First-principles data

TASK on r²SCAN geometries gives GaN (space group P63mc) with 1.39% Zr occupancy of the Ga sites (6.1×10²⁰ Zr atoms per cm³) (periodic array of neutral dopants, at the undoped r2SCAN lattice, no spin-orbit coupling) (remark: not checked against measurements) a band center of the lowest Zr d-derived CB state above the valence-band maximum of 4.48 eV, a lower band edge of the lowest Zr d resonance in the conduction band, referenced to the valence band maximum of 4.44 eV, a maximum energy of the lowest Zr d-derived band within the conduction band above E_VBM of 4.52 eV, a percent occupancy of the lowest Zr d resonant level in the conduction band of 0.0 % and a percentage of the lowest Zr d level in the conduction band residing on Zr of 63 %.